First-principles data

Formula, Case, Functional, Remark, Result
defect complex of an oxygen vacancy and an added hydrogen atom near the a-ZrO2/a-Al2O3 heterointerface, 1.9 Å into the amorphous Al2O3 from interface 1, HSE06, one site in one model; one charge is only metastable; the passivant doesn't stay bonded at the defect; includes a wider rearrangement of the stack; this method missed its lab check, Fermi level above the amorphous ZrO2 VBM at which charge states +3 and +2 have equal formation energy 5.37 eV
O-vacancy defect near the interface of an amorphous ZrO2 film on amorphous SiO2, "4.1 Å into the amorphous SiO2 from interface 2, at a site bonded to 2 Si", TASK, one site in one model; a metastable level in HSE06; not converged with the cell's size; the same calculation in HSE06 missed its lab check, Fermi level above the amorphous ZrO2 VBM at which charge states +2 and +1 have equal formation energy 2.60 eV